{"compound": "MnCr2O4", "space_group": "Fd-3m", "system": "at 300 K", "method": "r2SCAN+U", "lattice thermal conductivity [W/(m K)]": 36, "isotopically pure lattice thermal conductivity [W/(m K)]": 36, "lattice thermal conductivity in 100 nm grains [W/(m K)]": 16, "lattice thermal diffusivity [mm²/s]": 13, "isochoric heat capacity [MJ/(m³ K)]": 2.82, "heat capacity weighted anharmonic linewidth percent of frequency": 0.51}
{"compound": "AgCuCrF6", "space_group": "C2/c, no. 15", "system": "at 300 K", "method": "r2SCAN+U", "lattice thermal conductivity [W/(m K)]": 1.2, "isotopically pure lattice thermal conductivity [W/(m K)]": 1.2, "lattice thermal conductivity in 100 nm grains [W/(m K)]": 1.1, "lattice thermal diffusivity [mm²/s]": 0.48, "isochoric heat capacity [MJ/(m³ K)]": 2.58, "heat capacity weighted anharmonic linewidth percent of frequency": 4.9}
{"compound": "Ti7TaN8", "space_group": "Fm-3m", "system": "at 600 K", "method": "r2SCAN", "remark": "metallic, and in good metals electrons carry most of the heat; by r2SCAN, their part is 35 W/(m K) at 300 K; the lattice part leaves out scattering by electrons, so may be too high", "lattice thermal conductivity [W/(m K)]": 8.1, "isotopically pure lattice thermal conductivity [W/(m K)]": 8.3, "lattice thermal conductivity in 100 nm grains [W/(m K)]": 5.7, "lattice thermal diffusivity [mm²/s]": 2.0, "isochoric heat capacity [MJ/(m³ K)]": 3.97, "heat capacity weighted anharmonic linewidth percent of frequency": 3.0}
{"compound": "BeZnGe2As4", "space_group": "I-4, no. 82", "system": "at 300 K", "method": "r2SCAN", "lattice thermal conductivity (a) [W/(m K)]": 29, "lattice thermal conductivity (b) [W/(m K)]": 29, "lattice thermal conductivity (c) [W/(m K)]": 26}
{"compound": "La2NiCoO6", "space_group": "R-3, no. 148", "system": "at 600 K", "method": "r2SCAN+U", "lattice thermal conductivity (a) [W/(m K)]": 1.8, "lattice thermal conductivity (b) [W/(m K)]": 1.8, "lattice thermal conductivity (c) [W/(m K)]": 2.0}
{"compound": "Pb2PdCl6", "space_group": "P21/c", "system": "at 300 K", "method": "r2SCAN+rVV10", "lattice thermal conductivity [W/(m K)]": 0.63, "isotopically pure lattice thermal conductivity [W/(m K)]": 0.63, "lattice thermal conductivity in 100 nm grains [W/(m K)]": 0.54, "lattice thermal diffusivity [mm²/s]": 0.40, "isochoric heat capacity [MJ/(m³ K)]": 1.57, "heat capacity weighted anharmonic linewidth percent of frequency": 6.4}
{"compound": "MnAl2Se3S", "space_group": "P1", "system": "at 600 K", "method": "r2SCAN", "lattice thermal conductivity (a) [W/(m K)]": 3.0, "lattice thermal conductivity (b) [W/(m K)]": 3.2, "lattice thermal conductivity (c) [W/(m K)]": 3.9}
{"compound": "CeCrS3", "space_group": "Pnma, no. 62", "system": "at 300 K", "method": "r2SCAN", "lattice thermal conductivity (a) [W/(m K)]": 2.8, "lattice thermal conductivity (b) [W/(m K)]": 7.7, "lattice thermal conductivity (c) [W/(m K)]": 3.3}
{"compound": "skutterudite CeOs4P12", "system": "at 600 K", "method": "r2SCAN", "lattice thermal conductivity [W/(m K)]": 8.7, "isotopically pure lattice thermal conductivity [W/(m K)]": 8.7, "lattice thermal conductivity in 100 nm grains [W/(m K)]": 4.9, "lattice thermal diffusivity [mm²/s]": 3.4, "isochoric heat capacity [MJ/(m³ K)]": 2.54, "heat capacity weighted anharmonic linewidth percent of frequency": 0.85}
{"compound": "Mn2CoGe", "space_group": "Imm2, no. 44", "system": "at 300 K", "method": "r2SCAN", "remark": "metallic, and in good metals electrons carry most of the heat; the lattice part leaves out scattering by electrons, so may be too high", "lattice thermal conductivity (a) [W/(m K)]": 7.1, "lattice thermal conductivity (b) [W/(m K)]": 6.9, "lattice thermal conductivity (c) [W/(m K)]": 5.3}
{"compound": "MgPtSc2O6", "space_group": "R-3, no. 148", "system": "at 300 K", "method": "r2SCAN", "lattice thermal conductivity [W/(m K)]": 13, "isotopically pure lattice thermal conductivity [W/(m K)]": 13, "lattice thermal conductivity in 100 nm grains [W/(m K)]": 7.9, "lattice thermal diffusivity [mm²/s]": 4.8, "isochoric heat capacity [MJ/(m³ K)]": 2.71, "heat capacity weighted anharmonic linewidth percent of frequency": 1.4}
{"compound": "Mg14ZnMnO16", "space_group": "Pmmm, no. 47", "system": "at 300 K", "method": "r2SCAN+U", "lattice thermal conductivity [W/(m K)]": 24, "isotopically pure lattice thermal conductivity [W/(m K)]": 25, "lattice thermal conductivity in 100 nm grains [W/(m K)]": 10, "lattice thermal diffusivity [mm²/s]": 7.3, "isochoric heat capacity [MJ/(m³ K)]": 3.31, "heat capacity weighted anharmonic linewidth percent of frequency": 1.0}
{"compound": "AcPaS4", "space_group": "P4/mmm, no. 123", "system": "at 300 K", "method": "r2SCAN+rVV10", "lattice thermal conductivity [W/(m K)]": 4.8, "isotopically pure lattice thermal conductivity [W/(m K)]": 4.8, "lattice thermal conductivity in 100 nm grains [W/(m K)]": 3.3, "lattice thermal diffusivity [mm²/s]": 3.1, "isochoric heat capacity [MJ/(m³ K)]": 1.55, "heat capacity weighted anharmonic linewidth percent of frequency": 3.3}
{"compound": "CdHPO3", "space_group": "R-3, no. 148", "system": "at 300 K", "method": "r2SCAN", "lattice thermal conductivity [W/(m K)]": 1.9, "isotopically pure lattice thermal conductivity [W/(m K)]": 1.9, "lattice thermal conductivity in 100 nm grains [W/(m K)]": 1.5, "lattice thermal diffusivity [mm²/s]": 0.93, "isochoric heat capacity [MJ/(m³ K)]": 2.07, "heat capacity weighted anharmonic linewidth percent of frequency": 3.4}
{"compound": "Ca2ZrTiSi2O10", "space_group": "P-1", "system": "at 600 K", "method": "r2SCAN", "lattice thermal conductivity (a) [W/(m K)]": 2.2, "lattice thermal conductivity (b) [W/(m K)]": 2.3, "lattice thermal conductivity (c) [W/(m K)]": 2.1}
{"compound": "ZnInGaS4", "space_group": "I-4", "system": "at 600 K", "method": "r2SCAN", "lattice thermal conductivity (a) [W/(m K)]": 4.1, "lattice thermal conductivity (b) [W/(m K)]": 4.1, "lattice thermal conductivity (c) [W/(m K)]": 5.4}